Simulation summary

Compound  Space group  System  Theory  Remark  Result
bixbyite yttrium oxide  -  interstitial O, total magnetic moment 1 μB for q = +1 and 0 μB for q = 0  HISS  -  total mass-weighted distortion ΔQ (+1/0) 3.90 amu^½ Å; peak atomic displacement for the +1/0 charge-state pair 0.48 Å
rhombohedral lanthanum aluminate  R-3c  La vacancy, total magnetic moment 5 μB for q = +2 and 4 μB for q = +1  HSE06  -  total mass-weighted distortion ΔQ (+2/+1) 3.33 amu^½ Å; peak atomic displacement for the +2/+1 charge-state pair 0.23 Å
diamond cubic Si  Fd-3m  S on Si's site next to S on Si's site, net spin 0 μB at charge +2 and 1 μB at charge +1  r2SCAN  depends on the cell's size  total mass-weighted distortion ΔQ (+2/+1) 0.52 amu^½ Å; peak atomic displacement for the +2/+1 charge-state pair 0.02 Å
β-silicon nitride  -  C-for-Si substitution paired with a Ti-for-Si substitution, total magnetic moment 1 μB for q = +1 and 0 μB for q = 0, metastable configuration at q = +1  DD-r2SCAN  -  total mass-weighted distortion ΔQ (+1/0) 1.24 amu^½ Å; peak atomic displacement for the +1/0 charge-state pair 0.11 Å
zinc-blende boron nitride  -  Si-for-B substitution, total magnetic moment 1 μB for q = 0 and 0 μB for q = -1  DD-r2SCAN  one charge is never the lowest (negative U)  total mass-weighted distortion ΔQ (0/-1) 2.41 amu^½ Å; peak atomic displacement for the 0/-1 charge-state pair 0.47 Å
anatase TiO2  I41/amd  N on O's site, net spin 0 μB at charge +7 and 1 μB at charge +6  HSE06  it has rearranged away from the named sites; the same atoms are lower as another defect; one charge is never the lowest (negative U); an unsure charge correction  total mass-weighted distortion ΔQ (+7/+6) 4.51 amu^½ Å; peak atomic displacement for the +7/+6 charge-state pair 0.60 Å
ordered Hf0.5Zr0.5O2  Pc  N in an interstitial position, total magnetic moment 0 μB for q = +3 and 1 μB for q = +2, metastable configuration at q = +3  r2SCAN  -  total mass-weighted distortion ΔQ (+3/+2) 2.61 amu^½ Å; peak atomic displacement for the +3/+2 charge-state pair 0.31 Å
zinc oxide  -  P-for-O substitution, total magnetic moment 0 μB for q = +1 and 1 μB for q = 0  HISS  one charge is never the lowest (negative U)  total mass-weighted distortion ΔQ (+1/0) 9.02 amu^½ Å; peak atomic displacement for the +1/0 charge-state pair 1.02 Å
sapphire (alumina)  -  C-for-Al substitution paired with the O vacancy, total magnetic moment 1 μB for q = -2 and 0 μB for q = -3, metastable configuration at q = -2  r2SCAN  it has rearranged away from the named sites; the same atoms are lower as another defect; one charge is never the lowest (negative U); a lower electronic state was found  total mass-weighted distortion ΔQ (-2/-3) 7.96 amu^½ Å; peak atomic displacement for the -2/-3 charge-state pair 1.15 Å
aluminum nitride  -  Ge-for-Al substitution paired with the N vacancy, total magnetic moment 1 μB for q = -1 and 0 μB for q = -2, metastable configuration at q = -2  DD-r2SCAN  one charge is never the lowest (negative U)  total mass-weighted distortion ΔQ (-1/-2) 3.38 amu^½ Å; peak atomic displacement for the -1/-2 charge-state pair 0.30 Å
4H-silicon carbide  P63mc  C on the Si site paired with a Mg-for-Si substitution, hk configuration on Si sites, total magnetic moment 3 μ_B for q = +1 and 2 μ_B for q = 0  HSE06  the spin is unsure  total mass-weighted distortion ΔQ (+1/0) 0.83 amu^½ Å; peak atomic displacement for the +1/0 charge-state pair 0.09 Å
ceria (CeO2)  Fm-3m  Sc-for-Ce substitution, total magnetic moment 2 μB for q = +1 and 1 μB for q = 0  HISS  the same atoms are lower as another defect  total mass-weighted distortion ΔQ (+1/0) 3.57 amu^½ Å; peak atomic displacement for the +1/0 charge-state pair 0.26 Å